Calculated properties

We ran transition-state theory on r2SCAN+rVV10 (no better than guessing on published processes) on the initial uptake of tricarbonyl(trimethylenemethane)ruthenium with no inhibitor on bare Ta(110) versus amorphous SiO2 with 4.1 OH per nm² (precursor at 10 Pa) (remark: this method missed its lab check on sticking probabilities; first steps on ideal surfaces, not a film's selectivity; one patch of a glass that a learned potential made; the reference surface relaxed to a lower form; the slab has a lower form; this approach missed its lab check on selectivity; uptake on Ta(110) may be too high) and found that its log10 of the uptake rate on Ta(110) over that on SiO2 (150 °C) is 7.6.